Simulation summary

[PBEsol on HSE06 geometries] ordered Hf₀.₅Zr₀.₅O₂ (Pc, #7), S_O center, polar orthorhombic phase, Hf and Zr in alternate (001) planes, charge -1, spin 1/2, on the O site with 1 Hf and 2 Zr at a mean 2.11 Å, about C1 symmetry, nucleus: Zr with 7 O at 2.01 to 2.34 Å, 3.83 Å from the atom with the most spin (remark: hardly checked against measurements for such a metal; much of the isotropic part may be the PAW potential's error; the isotropic part is numerically unsure by about 3 MHz; the orbital term is left out, and may be large; the isotropic part lacks core polarization): isotropic component of the ⁹¹Zr hyperfine tensor = 4.96 MHz
[PBEsol on HSE06 geometries] monoclinic ZrO₂ (P2₁/c, #14), Cl_O–F_O pair, charge +1, spin 1/2, on the O site with 3 Zr at a mean 2.09 Å and the O site with 3 Zr at a mean 2.09 Å, about C1 symmetry, nucleus: Zr with 7 O at 2.05 to 2.26 Å, 3.23 Å from the atom with the most spin (remark: hardly checked against measurements for such a metal; much of the isotropic part may be the PAW potential's error; the isotropic part is numerically unsure by about 3 MHz; the orbital term is left out, and may be large; the isotropic part lacks core polarization): isotropic component of the ⁹¹Zr hyperfine tensor = 5.91 MHz